Within DFT-r2SCAN, the Ca 2p XPS peak of SrCa2Rh (space group Cmcm, orthorhombic) (reference: calcium, in space group 225) is found to have a core-electron binding energy (CEBE) measured from the Fermi level of 345.53 eV, a core-level shift (CLS) of -0.67 eV, an initial-state shift of -1.01 eV and a final-state contribution to the CLS of 0.34 eV.

The Sc 2p XPS peak of ScCo12B6 (space group R-3m, rhombohedral) (reference: scandium, in space group 194) was studied in DFT-r2SCAN, where its core-electron binding energy (CEBE) measured from the Fermi level equals 399.42 eV, its core-level shift (CLS) equals 1.12 eV, its initial-state shift equals 1.15 eV and its final-state contribution to the CLS equals -0.03 eV.

The La 3d5/2 XPS peak of LaBi3 (space group I4/mmm, tetragonal) was studied in DFT-HSE06, where its core-electron binding energy (CEBE) measured from the Fermi level equals 827.11 eV.

Within DFT-HSE06, the Zr 3d5/2 XPS peak of ZrTi3N4 (space group Pm-3m, cubic) is found to have a core-electron binding energy (CEBE) measured from the Fermi level of 178.42 eV.

Within DFT-r2SCAN, the Mg 2p XPS peak of alpha-MgPd3 (reference: magnesium, in space group 194) is found to have a core-electron binding energy (CEBE) measured from the Fermi level of 48.69 eV, a core-level shift (CLS) of -0.81 eV, an initial-state shift of -1.31 eV and a final-state contribution to the CLS of 0.50 eV.

The Pd 3d XPS peak of Pd5B2 (space group C2/c, monoclinic) (reference: palladium, in space group 225) was studied in DFT-r2SCAN, where its core-electron binding energy (CEBE) measured from the Fermi level equals 336.31 eV, its core-level shift (CLS) equals 1.23 eV, its initial-state shift equals 0.66 eV and its final-state contribution to the CLS equals 0.57 eV.

The Ti 2p XPS peak of TiW3N4 (space group Pm-3m, cubic) (reference: titanium, in space group 194) was studied in DFT-r2SCAN, where its core-electron binding energy (CEBE) measured from the Fermi level equals 454.86 eV, its core-level shift (CLS) equals 1.06 eV, its initial-state shift equals 1.29 eV and its final-state contribution to the CLS equals -0.23 eV.

Within DFT-r2SCAN, the Ag 3d XPS peak of AgSbTe2 (space group R-3m, rhombohedral) (reference: silver, in space group 225) is found to have a core-electron binding energy (CEBE) measured from the Fermi level of 368.13 eV, a core-level shift (CLS) of -0.17 eV, an initial-state shift of -0.42 eV and a final-state contribution to the CLS of 0.25 eV.

The Nb 3d XPS peak of CrB-type NbB (space group Cmcm, orthorhombic) (reference: niobium, in space group 229) was studied in DFT-r2SCAN, where its core-electron binding energy (CEBE) measured from the Fermi level equals 203.15 eV, its core-level shift (CLS) equals 0.85 eV, its initial-state shift equals 0.64 eV and its final-state contribution to the CLS equals 0.21 eV.

The Si 2p XPS peak of Zr2Si (space group I4/mcm, tetragonal) (reference: silicon, in space group 227) was studied in DFT-r2SCAN, where its core-electron binding energy (CEBE) measured from the Fermi level equals 98.06 eV, its core-level shift (CLS) equals -0.73 eV, its initial-state shift equals -0.47 eV and its final-state contribution to the CLS equals -0.27 eV.

The Sr 3d5/2 XPS peak of SrCaRu2Si4 (space group Pm, monoclinic) was studied in DFT-HSE06, where its core-electron binding energy (CEBE) measured from the Fermi level equals 131.04 eV.

The B 1s XPS peak of Ni3B (space group Pnma, orthorhombic) (reference: ZrB2, in space group 191) was studied in DFT-r2SCAN, where its core-electron binding energy (CEBE) measured from the Fermi level equals 187.65 eV, its core-level shift (CLS) equals -0.25 eV, its initial-state shift equals 0.04 eV and its final-state contribution to the CLS equals -0.29 eV.